Computed values

With r2SCAN meta-GGA, we obtain for ScZr5Au6 (space group Cm, No. 8) a mean Bader charge (Sc) of 1.67 e, a mean Bader charge (Zr) of 1.50 e and a mean Bader charge (Au) of -1.53 e. Calculations on Rb6BaBr8 (space group Fm-3m) with r2SCAN+rVV10 yield a mean Bader charge (Rb) of 0.84 e, a mean Bader charge (Ba) of 1.54 e and a mean Bader charge (Br) of -0.82 e. Calculations on Sr3PdZn3 (space group C2/m, No. 12) with r2SCAN meta-GGA yield a mean Bader charge (Sr) of 1.26 e, a mean Bader charge (Pd) of -1.26 e and a mean Bader charge (Zn) of -0.84 e. Calculations on Y6Bi5Sb (space group C2/m, No. 12) with r2SCAN+rVV10 yield a mean Bader charge (Y) of 1.71 e, a mean Bader charge (Bi) of -1.70 e and a mean Bader charge (Sb) of -1.79 e. Calculations on HCl (space group Cmc21) with r2SCAN+rVV10 yield a mean Bader charge (H) of 0.37 e and a mean Bader charge (Cl) of -0.37 e. Calculations on La2NiPt3P4 (space group P-4m2, No. 115) with r2SCAN meta-GGA yield a mean Bader charge (La) of 1.65 e, a mean Bader charge (Ni) of 0.05 e, a mean Bader charge (Pt) of -0.69 e and a mean Bader charge (P) of -0.32 e. Calculations on Tl2ZrBr4Cl2 (space group C2/m, No. 12) with r2SCAN+rVV10 yield a mean Bader charge (Tl) of 0.76 e, a mean Bader charge (Zr) of 2.33 e, a mean Bader charge (Br) of -0.63 e and a mean Bader charge (Cl) of -0.68 e. With r2SCAN meta-GGA, we obtain for Fe3GeC (space group C2/c, No. 15) a mean Bader charge (Fe) of 0.57 e, a mean Bader charge (Ge) of -0.30 e and a mean Bader charge (C) of -1.40 e. With r2SCAN meta-GGA, we obtain for Ni2Pt (space group C2/m, No. 12) a mean Bader charge (Ni) of 0.29 e and a mean Bader charge (Pt) of -0.57 e. Calculations on Ca2MgRhO6 (space group C2/m, No. 12) with r2SCAN meta-GGA yield a mean Bader charge (Ca) of 1.62 e, a mean Bader charge (Mg) of 1.76 e, a mean Bader charge (Rh) of 2.01 e and a mean Bader charge (O) of -1.17 e. Calculations on SrCu5Zn7 (space group Imm2, No. 44) with r2SCAN meta-GGA yield a mean Bader charge (Sr) of 1.33 e, a mean Bader charge (Cu) of -0.27 e and a mean Bader charge (Zn) of 0.00 e. Calculations on PaPdP2 (space group I4/mmm) with r2SCAN meta-GGA yield a mean Bader charge (Pa) of 1.89 e, a mean Bader charge (Pd) of -0.24 e and a mean Bader charge (P) of -0.82 e.